{"compound": "SiCl4 adsorbed on α-cristobalite SiO2(101) with 4.9 × 10¹⁴ single silanols per cm²", "system": "undissociated, 0.61 molecules/nm²", "method": "r2SCAN+rVV10", "minimum nonbonded Cl(ads)···O(surf) distance [Å]": 3.23, "largest-magnitude change in Si-Cl bond length on adsorption (signed) [Å]": 0.003}